Calculated properties

monoclinic HfO2 [P21/c], C on O's site next to Mg on Hf's site, in its lowest form at each charge
functional: DFT (r2SCAN)
remark: the supercell may bias an open shell's anisotropy; not checked against measurements
lowest of the three principal elastic dipole components, charge +1, Fermi level pinned to the VBM (positive = lattice dilation): -7.4 eV
second-largest principal value of the elastic dipole tensor P<sub>ij</sub> at q = +1 with the Fermi level at the valence band edge (positive sign for expansion): -5.1 eV
elastic dipole tensor, max. principal value (q = +1, E<sub>F</sub> at VBM, > 0 for expansion): 7.6 eV